Computed values

Compound & Case & Method & Mean Bader charge of Y [e] & Mean Bader charge of Hf [e] & Mean Bader charge of O [e] \\
\hline
polar orthorhombic (Pca21) HfO2 with Y on 6.25% of the cation sites and compensating vacancies on 1.56% of the O sites & clamped to the polar phase's (001) plane at 0% biaxial strain, in its own lowest orientation, one quasi-random Hf30Y2O63 cell & r2SCAN+rVV10 & 2.24 & 2.73 & -1.37 \\